DFT results

optB88-vdW run on GaAl3PSb3 (R3m) finished: density of states within about 0.4 eV of the Fermi level = 0.064 states/eV per atom
r2SCAN+SOC run on Au3Ag7Zn (P3), neutral Ag-site vacancy (VAg) (next to 7 Ag, 2 Au and 2 Zn), 33-atom cell, chemical potentials of the pure elements (remark: doubtful: it includes the strain energy of another functional's geometry) finished: defect formation energy = 0.76 eV
r2SCAN-L run on V6FeIr (Pm-3), Mn atom occupying a Fe lattice site (Mn_Fe), sublattice concentration 1/4 finished: density of states within about 0.4 eV of the Fermi level = 0.804 states/eV per atom
HSE06+D3(BJ) run on Bi3Sb3Se2Te7 (P3m1), As atom occupying a Te lattice site (AsTe) (site 3 of 7), sublattice concentration 1/21 (remark: doubtful: the k-mesh, or the interpolation on it, may be too coarse) finished: computed widest gap near the Fermi level = 0.290 eV
HSE06 run on In3AlSb4 (P3m1), (11-20) surface, 11.3 Å film finished: electron affinity = 3.65 eV
GGA-PBEsol run on La8SbP3Te4 (R-3m), neutral P-site vacancy (VP), supercell of 32 atoms finished: density of states within about 0.4 eV of the Fermi level = 0.528 states/eV per atom
r²SCAN run on WMoSiGe3 (Amm2) finished: lattice constant a = 4.655 Å, lattice constant b = 4.660 Å, lattice constant c = 8.094 Å
GGA-PBEsol run on Ca2Pt3InGa4 (P-4m2), neutral In-on-Ca antisite, 30-atom cell finished: density of states within about 0.4 eV of the Fermi level = 0.439 states/eV per atom
HSE06 run on Ca4Ir (Pm-3m), Au atom occupying an Ir lattice site (AuIr), sublattice concentration 1/8 finished: substitution energy = -1.01 eV
LDA (VWN) run on K4InBr2Cl3 (C2/m) (remark: doubtful: it includes the strain energy of another functional's geometry) finished: energy of mixing from K4InBr5 and K4InCl5 in the I4/m structure = 6.507 meV/atom
HSE06 run on Hf3ZrFe4Cu2 (P1) (remark: doubtful: it includes the strain energy of another functional's geometry) finished: energy of formation = 0.48 eV/atom
r²SCAN run on Ag2Zn3Al2 (C2/m), neutral Zn-site vacancy (VZn) (next to 4 Ag, 3 Al and 5 Zn), supercell of 28 atoms finished: density of states within about 0.4 eV of the Fermi level = 0.304 states/eV per atom